When Au on Si's site next to B on Si's site in diamond cubic Si in Fd-3m (charge +1, spin 1/2, about C3v symmetry, nucleus: B with 3 Si at 2.06 Å and 1 Au at 2.23 Å, part of the defect and with the most spin) is calculated with r2SCAN on HSE06 geometries (remark: sensitive to the k-mesh; in a test radical the isotropic part was over 25% off the all-electron value), the isotropic ¹¹B hyperfine coupling constant is 40.5 MHz and the dipolar hyperfine coupling T of ¹¹B (A∥ = a$_{iso}$ + 2T) is 16.9 MHz.
We ran PBEsol on HSE06 geometries on the H-vacancy pair (H$_{i}$–V$_{N}$) in h-boron nitride (at the measured lattice, charge +1, spin 1/2, about Cs symmetry, nucleus: B with 3 N at 1.44 to 1.49 Å, 2.43 Å from the atom with the most spin, mean of 2 alike) (remark: this charge is never the stable one) and found that its isotropic ¹¹B hyperfine coupling constant is 6.10 MHz, its dipolar hyperfine coupling T of ¹¹B (A∥ = a$_{iso}$ + 2T) is 0.89 MHz, its e²qQ/h for ¹¹B is 3.29 MHz and its site spin magnetisation (Voronoi-cell integration) is 0.006 electrons.